First-principles data

| crystal | system | functional | remark | log₁₀(k_−1/s⁻¹), reverse step, per site with θ = 1 for each reacting adsorbate, T = 300 °C |
|---|---|---|---|---|
| dissociation of adsorbed N2H4 into adsorbed NH2NH and H on O-precovered Mo(110) (10.7 O atoms per nm²) | periodic surface cell of 1.12 square nanometres | harmonic transition-state theory on RPBE//rev-vdW-DF2 | the layer rearranges into a lower form than its reference; the layer has a lower arrangement that the search missed; the barrier may be too high, as the path starts above the reactants' lowest state | -2.9 |